Computed values

| Crystal | System | Theory | Remark | Result |
|---|---|---|---|---|
| TiO2 (anatase, 8 f.u.) with P on 2 of the Ti sites and N on 2 of the O sites | relaxed to zero stress, lowest-energy configuration sampled, SG P21, axes as in ideal anatase, a ≤ b | PBEsol on r2SCAN+rVV10 geometries | not checked against measurements | average titanium Born charge along a 6.13 e; mean Born charge of titanium in the b direction 6.13 e; average dynamical effective charge of titanium in the c direction 4.64 e; average phosphorus Born charge along a 3.99 e; mean Born charge of phosphorus in the b direction 3.99 e; average dynamical effective charge of phosphorus in the c direction 4.46 e |
| rutile TiO2 | (001) film strained 50% of the way to the lattice of RuO2, space group P42/mnm, the ideal rutile cell's axes a ≤ b | PBEsol on r2SCAN+rVV10 geometries | not checked against measurements | average titanium Born charge along a 6.44 e; mean Born charge of titanium in the b direction 6.44 e; average dynamical effective charge of titanium in the c direction 7.57 e; average oxygen Born charge along a -3.22 e; mean Born charge of oxygen in the b direction -3.22 e; average dynamical effective charge of oxygen in the c direction -3.79 e |
| rutile-type TiO2–SnO2 superlattice with (110) interfaces | 3 and 1 cation planes in turn, stress-free, space group P1, the ideal rutile cell's axes a ≤ b | PBEsol on r2SCAN+rVV10 geometries | not checked against measurements; the rutile cell can't hold a distortion that may lower it | average titanium Born charge along a 5.47 e; mean Born charge of titanium in the b direction 5.39 e; average dynamical effective charge of titanium in the c direction 7.40 e; average tin Born charge along a 5.00 e; mean Born charge of tin in the b direction 5.06 e; average dynamical effective charge of tin in the c direction 4.35 e |
| rutile-type TiO2–ZrO2 superlattice with (100) interfaces | cation planes per layer: 1/3, stress: 0, space group: P2, axes: ideal rutile | PBEsol on r2SCAN+rVV10 geometries | not checked against measurements | average titanium Born charge along a 5.06 e; mean Born charge of titanium in the b direction 5.47 e; average dynamical effective charge of titanium in the c direction 5.32 e; average zirconium Born charge along a 5.85 e; mean Born charge of zirconium in the b direction 5.72 e; average dynamical effective charge of zirconium in the c direction 6.50 e |
| anatase-type TiO2 | (001) film clamped to the lattice of CaRuO3, space group I41/amd, the ideal anatase cell's axes a ≤ b | PBEsol on r2SCAN+rVV10 geometries | not checked against measurements | average titanium Born charge along a 6.53 e; mean Born charge of titanium in the b direction 6.53 e; average dynamical effective charge of titanium in the c direction 5.82 e; average oxygen Born charge along a -3.26 e; mean Born charge of oxygen in the b direction -3.26 e; average dynamical effective charge of oxygen in the c direction -2.91 e |
| lutetium- and tantalum-doped TiO2 anatase (1 Lu and 1 Ta in place of titanium in 8 formula units) | relaxed to zero stress, lowest-energy configuration sampled, SG P2, axes as in ideal anatase, a ≤ b | PBEsol on r2SCAN+rVV10 geometries | not checked against measurements; its symmetry isn't settled | average titanium Born charge along a 6.49 e; mean Born charge of titanium in the b direction 6.49 e; average dynamical effective charge of titanium in the c direction 5.32 e; average lutetium Born charge along a 4.14 e; mean Born charge of lutetium in the b direction 4.14 e; average dynamical effective charge of lutetium in the c direction 4.35 e |
| rutile-type TiO2–SnO2 superlattice with (001) interfaces | 3 and 1 cation planes in turn, stress-free, space group Imma, the ideal rutile cell's axes a ≤ b | PBEsol on r2SCAN+rVV10 geometries | not checked against measurements | average titanium Born charge along a 5.90 e; mean Born charge of titanium in the b direction 5.90 e; average dynamical effective charge of titanium in the c direction 7.02 e; average tin Born charge along a 4.57 e; mean Born charge of tin in the b direction 4.57 e; average dynamical effective charge of tin in the c direction 5.23 e |
| rutile modification of TiO2 | film orientation: (001), biaxial strain: +3%, space group: I-4, axes: ideal rutile cell with a ≤ b | PBEsol on r2SCAN+rVV10 geometries | not checked against measurements | average titanium Born charge along a 5.54 e; mean Born charge of titanium in the b direction 5.54 e; average dynamical effective charge of titanium in the c direction 7.50 e; average oxygen Born charge along a -2.77 e; mean Born charge of oxygen in the b direction -2.77 e; average dynamical effective charge of oxygen in the c direction -3.75 e |
| anatase TiO2 with 2 Nd for Ti and 1 O vacancy in 8 formula units | lowest arrangement found, stress-free, space group P1, the ideal anatase cell's axes a ≤ b | PBEsol on r2SCAN+rVV10 geometries | not checked against measurements; the anatase cell is probably only metastable; the anatase cell is partly reconstructed | average titanium Born charge along a 5.43 e; mean Born charge of titanium in the b direction 4.86 e; average dynamical effective charge of titanium in the c direction 4.73 e; average neodymium Born charge along a 4.50 e; mean Born charge of neodymium in the b direction 4.12 e; average dynamical effective charge of neodymium in the c direction 4.62 e |
| lanthanum- and molybdenum-doped TiO2 anatase (2 La and 1 Mo in place of titanium in 8 formula units) | relaxed to zero stress, lowest-energy configuration sampled, SG P1, axes as in ideal anatase, a ≤ b | PBEsol on r2SCAN+rVV10 geometries | not checked against measurements; the anatase cell is probably only metastable; the anatase cell is partly reconstructed | average titanium Born charge along a 5.83 e; mean Born charge of titanium in the b direction 5.66 e; average dynamical effective charge of titanium in the c direction 4.60 e; average lanthanum Born charge along a 4.46 e; mean Born charge of lanthanum in the b direction 5.06 e; average dynamical effective charge of lanthanum in the c direction 4.89 e |
| TiO2 in the rutile structure with Sn occupying 1 of the Ti sites in 8 formula units | (110) film coherently strained to MoO2, space group Cm, axes of the ideal rutile cell with a ≤ b | PBEsol on r2SCAN+rVV10 geometries | not checked against measurements | average titanium Born charge along a 5.36 e; mean Born charge of titanium in the b direction 5.36 e; average dynamical effective charge of titanium in the c direction 7.09 e; average tin Born charge along a 4.58 e; mean Born charge of tin in the b direction 4.58 e; average dynamical effective charge of tin in the c direction 5.02 e |
| rutile modification of TiO2 | (111)-oriented film at 50% of the full misfit strain on MoO2, C2/c symmetry, axes of the ideal rutile cell, a ≤ b | PBEsol on r2SCAN+rVV10 geometries | not checked against measurements | average titanium Born charge along a 5.82 e; mean Born charge of titanium in the b direction 5.82 e; average dynamical effective charge of titanium in the c direction 7.49 e; average oxygen Born charge along a -2.91 e; mean Born charge of oxygen in the b direction -2.91 e; average dynamical effective charge of oxygen in the c direction -3.74 e |
| rutile TiO2 with 1 La_Ti and 1 H_i per 8-f.u. cell | minimum-energy configuration among those examined, no residual stress, sp. gr. P1, rutile parent-cell axes (a ≤ b) | PBEsol on r2SCAN+rVV10 geometries | not checked against measurements; the rutile cell is partly reconstructed | average titanium Born charge along a 5.12 e; mean Born charge of titanium in the b direction 5.27 e; average dynamical effective charge of titanium in the c direction 6.37 e; average lanthanum Born charge along a 4.04 e; mean Born charge of lanthanum in the b direction 4.44 e; average dynamical effective charge of lanthanum in the c direction 5.10 e |
| anatase TiO2 supercell of 12 formula units with 2 Ti replaced by Dy and 1 O vacancy | relaxed to zero stress, lowest-energy configuration sampled, SG P1, axes as in ideal anatase, a ≤ b | PBEsol on r2SCAN+rVV10 geometries | not checked against measurements; the anatase cell is partly reconstructed | average titanium Born charge along a 5.61 e; mean Born charge of titanium in the b direction 5.23 e; average dynamical effective charge of titanium in the c direction 5.58 e; average dysprosium Born charge along a 4.14 e; mean Born charge of dysprosium in the b direction 3.95 e; average dynamical effective charge of dysprosium in the c direction 4.18 e |
| perovskite-phase SrTiO3 with 2 neodymium substituted for strontium and 1 strontium vacancy for every 4 formula units | lowest-energy config. found, stress = 0, SG Cm, pseudocubic a ≤ b ≤ c | PBEsol on r2SCAN+rVV10 geometries | not checked against measurements | average titanium Born charge along a 6.98 e; mean Born charge of titanium in the b direction 6.73 e; average dynamical effective charge of titanium in the c direction 6.97 e; average oxygen Born charge along a -3.20 e; mean Born charge of oxygen in the b direction -3.19 e; average dynamical effective charge of oxygen in the c direction -3.17 e |
| anatase TiO2:Sc,H (2 Sc replacing Ti, 2 interstitial H, 8-formula-unit cell) | lowest-energy configuration found, relaxed to zero stress, space group P-1, parent anatase axes with a ≤ b | PBEsol on r2SCAN+rVV10 geometries | not checked against measurements | average titanium Born charge along a 5.77 e; mean Born charge of titanium in the b direction 6.35 e; average dynamical effective charge of titanium in the c direction 4.83 e; average scandium Born charge along a 3.94 e; mean Born charge of scandium in the b direction 4.59 e; average dynamical effective charge of scandium in the c direction 4.49 e |